Calculated properties

[DFT-r2SCAN] Ni5Pt3(110) slab [Cmmm], outermost layer NiPt, subsurface NiPt and NiPt: workfunction = 4.78 eV
[DFT-r2SCAN] Cu4FeGe2S7(100) slab [C2], outermost layer CuS, subsurface CuS and GeS: outward displacement of the outermost Cu atoms relative to the slab centre = -0.89 Å, outward displacement of the outermost S atoms relative to the slab centre = 0.12 Å
[DFT-HSE06] Cu2HfTe2S [C2/m], Tm on Cu's site, site 4i at 0.05 0 0.14 (remark: 4f levels left out): charge-state transition level (+/2+) referenced to the VBM = 0.29 eV, charge-state transition level (+/2+) under the CBM = 0.11 eV, charge-state transition level (0/+) referenced to the VBM = 0.38 eV, charge-state transition level (0/+) under the CBM = 0.03 eV
[DFT-HSE06] CaFe2O4-type BaLa2O4(001) slab, outermost layer O, subsurface O and Ba, from the bulk band edges: VBM depth below vacuum = 5.45 eV
[r2SCAN+rVV10] ordered GaSb0.25As0.75 [P-43m]: formation energy = -0.35 eV per atom
[DFT-r2SCAN] TaV2O6(001) slab [P42/mnm], outermost layer VO2, subsurface TaO2: workfunction = 4.27 eV
[DFT-HSE06] Cd3Zn2TeSe4(010) slab [Imm2], outermost layer Se, subsurface Zn, from the bulk band edges: CBM depth below vacuum = 4.44 eV
[r2SCAN+rVV10] CdAlSbTe [R3m], self-trapped electron (remark: no self-trapped carrier was found): energy gain upon self-trapping = 0.00 eV